Within PBEsol, the [1-10] step on the (110) surface of cubic nickel monoaluminide (NiAl) [Pm-3m, #221] (unreconstructed, one layer high, from the vicinal (4 4 -1) surface with terraces 11.4 Å wide, lowest-energy edge termination in PBEsol at midway chemical potentials, whose least coordinated atom is Al with 7 neighbours, with 0.5 more Al atoms per period than the crystal and its terraces would have) (remark: the same calculation in r2SCAN+rVV10 missed its lab check) is found to have a formation energy per step period at the center of the chemical potential range bounded by the pure elements of 465 meV, a step formation energy β per unit length (chemical potentials halfway between the elemental limits) of 115.0 meV/Å, a step energy per repeat unit under Ni-rich conditions (Δμ_Ni = 0 relative to elemental Ni) of 805 meV and a step energy per repeat unit under Al-rich conditions (Δμ_Al = 0 relative to elemental Al) of 126 meV.
Within RPBE on rescaled PBEsol geometries, the [11-2]-oriented open step edge on the (111) face of nickel disilicide (NiSi2) (fluorite structure, unreconstructed, terrace ending in a whole Si-Ni-Si layer, one layer high, from the vicinal (021) surface with terraces 3.8 Å wide, third lowest-energy edge termination in PBEsol at midway chemical potentials, whose least coordinated atom is Si with 4 neighbours, stoichiometric) (remark: the same calculation in r2SCAN+rVV10 missed its lab check) is found to have a formation energy per step-edge period of 1220 meV and an E_step per unit length of 181.9 meV/Å.
Within r²SCAN+rVV10 on rescaled PBEsol geometries, the step along [1-210] (that of faces tilted towards (10-10)) on the (10-11) surface of Ru [P63/mmc] (unreconstructed, terrace ending in a close pair of planes, one layer high, from the vicinal (40-43) surface with terraces 18.2 Å wide, lowest-energy edge termination in PBEsol, whose least coordinated atom is Ru with 8 neighbours) (remark: this method missed its lab check; depends on the convention for the terraces' area, here their perpendicular projection) is found to have a formation energy per step-edge period of 307 meV and an E_step per unit length of 113.7 meV/Å.
Within r²SCAN+rVV10 on rescaled PBEsol geometries, the [1-11] step on the (110) surface of cubic molybdenum (Mo) [Im-3m, #229] (unreconstructed, one layer high, from the vicinal (5 4 -1) surface with terraces 11.5 Å wide) (remark: this method missed its lab check) is found to have a formation energy per step-edge period of 484 meV and an E_step per unit length of 177.6 meV/Å.
Within LDA on rescaled PBEsol geometries, the [11-2]-oriented open step edge on the (111) face of cobalt disilicide (CoSi2) (fluorite structure, unreconstructed, terrace ending in a whole Si-Co-Si layer, one layer high, from the vicinal (153) surface with terraces 5.6 Å wide, lowest-energy edge termination in PBEsol at midway chemical potentials, whose least coordinated atom is Si with 5 neighbours, with 1 more Si atom per period than the crystal and its terraces would have) (remark: the same calculation in r2SCAN+rVV10 missed its lab check) is found to have a formation energy per step period at the center of the chemical potential range bounded by the pure elements of 1473 meV, a step formation energy β per unit length (chemical potentials halfway between the elemental limits) of 227.5 meV/Å, a step energy per repeat unit under Co-rich conditions (Δμ_Co = 0 relative to elemental Co) of 1935 meV and a step energy per repeat unit under Si-rich conditions (Δμ_Si = 0 relative to elemental Si) of 1011 meV.
Within PBEsol, the [1-11] step on the (110) surface of cubic ruthenium aluminide (RuAl) [Pm-3m, #221] (unreconstructed, one layer high, from the vicinal (3 2 -1) surface with terraces 6.1 Å wide) (remark: the same calculation in r2SCAN+rVV10 missed its lab check) is found to have a formation energy per step-edge period of 814 meV and an E_step per unit length of 157.9 meV/Å.
Within r²SCAN+rVV10 on rescaled PBEsol geometries, the close-packed A-type step (square microfacet) on the N-terminated (111) surface of cubic titanium mononitride (TiN) [Fm-3m, #225] (unreconstructed, one layer high, from the vicinal (112) surface with terraces 6.9 Å wide, lowest-energy edge termination in PBEsol at midway chemical potentials, whose least coordinated atom is N with 3 neighbours, with 0.33 fewer N atoms per period than the crystal and its terraces would have) (remark: this method missed its lab check; the unreconstructed terrace may be unstable against steps) is found to have a formation energy per step period at the center of the chemical potential range bounded by the pure elements of -588 meV, a step formation energy β per unit length (chemical potentials halfway between the elemental limits) of -196.5 meV/Å, a step energy per repeat unit under Ti-rich conditions (Δμ_Ti = 0 relative to elemental Ti) of -1270 meV and a step energy per repeat unit under N-rich conditions (Δμ_N = 0 relative to elemental N) of 94 meV.
The {100}-microfaceted close-packed step (A step) on the (111) surface of scandium trialuminide (Al3Sc) (L12 structure, unreconstructed, one layer high, from the vicinal (223) surface with terraces 11.6 Å wide, lowest-energy edge termination in PBEsol at midway chemical potentials, whose least coordinated atom is Sc with 7 neighbours, with 0.33 more Sc atoms per period than the crystal and its terraces would have) was studied in LDA on rescaled PBEsol geometries (remark: the same calculation in r2SCAN+rVV10 missed its lab check), where its formation energy per step period at the center of the chemical potential range bounded by the pure elements equals 532 meV, its step formation energy β per unit length (chemical potentials halfway between the elemental limits) equals 93.2 meV/Å, its step energy per repeat unit under Al-rich conditions (Δμ_Al = 0 relative to elemental Al) equals 864 meV and its step energy per repeat unit under Sc-rich conditions (Δμ_Sc = 0 relative to elemental Sc) equals 200 meV.
The step along [011] on the (100) surface of Cu [Fm-3m] (unreconstructed, one layer high, from the vicinal (11 -1 1) surface with terraces 13.9 Å wide) was studied in r²SCAN+rVV10 on rescaled PBEsol geometries (remark: this method missed its lab check), where its formation energy per step-edge period equals 177 meV and its E_step per unit length equals 69.9 meV/Å.
Within PBEsol, the step along [1-10] on the (110) surface of Ta [Im-3m] (unreconstructed, one layer high, from the vicinal (9 9 -2) surface with terraces 14.8 Å wide) (remark: the same calculation in r2SCAN+rVV10 missed its lab check) is found to have a formation energy per step-edge period of 912 meV and an E_step per unit length of 196.5 meV/Å.
Within PBEsol, the [010] step on the (100) surface of cubic rhodium metal (Rh) [Fm-3m, #225] (unreconstructed, one layer high, from the vicinal (301) surface with terraces 5.7 Å wide) (remark: the same calculation in r2SCAN+rVV10 missed its lab check) is found to have a formation energy per step-edge period of 482 meV and an E_step per unit length of 127.8 meV/Å.
The [011] step on the (100) surface of cubic iridium (Ir) [Fm-3m, #225] (unreconstructed, one layer high, from the vicinal (11 -1 1) surface with terraces 14.9 Å wide) was studied in LDA on rescaled PBEsol geometries (remark: the same calculation in r2SCAN+rVV10 missed its lab check; not converged with the slab's thickness or the k-mesh), where its formation energy per step-edge period equals 223 meV and its E_step per unit length equals 82.4 meV/Å.